bare AlN (10-10) substrate, Si atom (in H7NSi3; bonded to 3 H and N) of reacted trisilylamine (split into H7NSi3 (on N) and 2 × H (on Al)), coverage 1.08 per nm²; r2SCAN+rVV10 (remark: other products may be lower); bond length d(Si-H) 1.48 Å; bond length d(Si-N) 1.76 Å; vertical offset Δz from the highest non-H atom of the pre-adsorption surface 4.1 Å
cubic Y2O3 (Ia-3), Si on Y's site next to interstitial H, charge 0, C3 symmetry; r2SCAN (remark: the structure may be metastable in r2SCAN); d(Si–H) at the defect 1.451 Å; total magnetic moment (spin contribution) 0 μ_B